First-principles data

| Formula | Symmetry | Method | Total magnetic moment per atom [μ_B/atom] |
|---|---|---|---|
| ordered K0.5Na0.5Te | Pmma, No. 51 | r2SCAN+rVV10 | 0.00 |
| Cu2Na2TeO6 | C2/m, No. 12 | DFT-PBE | 0.00 |
| Re6Mo3K4O27 | P3m1, No. 156 | DFT-r2SCAN | 0.00 |
| ThCr2Si2-type Ir2YSi2 | - | DFT-r2SCAN | 0.00 |
| Hg2O | P3_121, No. 152 | r2SCAN+rVV10 | 0.00 |
| Hf3Li2O7 | P-1, No. 2 | DFT-HSE06 | 0.00 |
| MgZr3I6 | R-3 | r2SCAN+D3 | 0.00 |
| Mn3CuLiSe4 | Pccm, No. 49 | DFT-r2SCAN | 0.00 |
| CrF2 | P2_1/c, No. 14 | r2SCAN+U+rVV10 | 1.33 |
| BiGa2Au2 | P6_3/mmc, No. 194 | DFT-r2SCAN | 0.00 |
| Bi2KO4 | R32, No. 155 | r2SCAN+rVV10 | 0.00 |
| PaRbS3 | I4/mcm, No. 140 | r2SCAN+rVV10 | 0.00 |
| TiFeRb2O4 | I-4, No. 82 | r2SCAN+U | 0.00 |
| K2ZnI4 | Cmcm | r2SCAN+rVV10 | 0.00 |
| BiTeI | P3m1, No. 156 | DFT-PBE | 0.00 |
| Sn2MnF6 | P2_1/c, No. 14 | r2SCAN+U | 0.00 |
| NbLiF6 | C222_1, No. 20 | DFT-r2SCAN | 0.00 |
| Ba2Mn3P2O2 | I4/mmm | DFT-r2SCAN | 0.00 |
| zeta-Ta4C3 | R-3m, No. 166 | DFT-r2SCAN | 0.00 |
| Eu2PO3N | C2/m, No. 12 | r2SCAN+rVV10 | 2.00 |
| tetragonal LaOF | P4/nmm | DFT-r2SCAN | 0.00 |
| Ni3P4 | C2/m, No. 12 | DFT-PBE | 0.00 |
| CsVF6 | F-43m | r2SCAN+rVV10 | 0.00 |
| MoTiCs2N4 | F-43m, No. 216 | DFT-PBE | 0.00 |